{"compound": "Ba7Sr4Ca", "space_group": "#164", "system": "(10-10) slab, 5.8 Å film", "method": "r2SCAN+D3(BJ)-ATM", "remark": "doubtful: it includes the strain energy of another functional's geometry", "γ_surf [J/m2]": 0.4}
{"compound": "As2Te5", "space_group": "#12", "system": "neutral As-site vacancy, 35-atom cell", "method": "HSE06+D3(BJ)", "density of states within about 0.4 eV of the Fermi energy [states/eV per atom]": 0.269}
{"compound": "ordered Ga0.625Al0.375Te0.125Se0.875", "space_group": "#156", "system": "Br on the Se site (site 3 of 7), 1 in 21", "method": "rVV10", "calculated energy gap between occupied and unoccupied states [eV]": 0.000}
{"compound": "Ag4Al3", "system": "(100) film, about 11 Å thick ({211} on the underlying cubic axes), with Li for the outermost Ag", "method": "N12", "density of states within about 0.2 eV of the Fermi energy [states/eV per atom]": 0.301}
{"compound": "Sr2Ca2S3O", "space_group": "#44", "method": "vdW-DF-C09", "directionally averaged hole effective mass (harmonic mean) [mₑ]": 0.759}
{"compound": "Sc5SiSe4", "space_group": "#87", "method": "PET-OMAD-S (machine-learned potential)", "elastic constant C44 [GPa]": 29.71, "Poisson's ratio νH in the Hill approximation": 0.262, "longitudinal sound velocity vl (polycrystalline) [km s⁻¹]": 5.496, "transverse acoustic velocity vT in polycrystalline form [km s⁻¹]": 3.121, "elastic-constant Debye temperature TD [K]": 382.4}
{"compound": "Ba2CuGa7", "space_group": "P4mm", "system": "neutral Ba interstitial, 30-atom cell, from the pure elements", "method": "PET-OMAD-S (machine-learned potential)", "defect formation enthalpy ΔHf [eV]": 3.6}
{"compound": "Au3Ag2In", "space_group": "#10", "method": "DFT (PBEsol)", "bulk modulus B [GPa]": 131}